First-principles data

Crystal & System & Functional & Remark & Core-level O 1s binding-energy shift (relative to the mean line inside the amorphous SiO2 without the defect) [eV] \\
\hline
SiO$_{2}$/4H-SiC(1$\bar{1}$00) interface & O atom (bonded to 1 C at 1.45 Å and 1 Si at 1.63 Å with an angle of 118°; 2.6 Å from the defect's centre; 1.0 Å into the amorphous SiO2 from the interface) at a Si dangling bond (backed by three C) (charge -1; 0.2 Å into the 4H-SiC from the interface) in a stack & HSE06 ΔSCF & atoms' shifts narrowly missed their lab check; one small model of the interface & -1.65 \\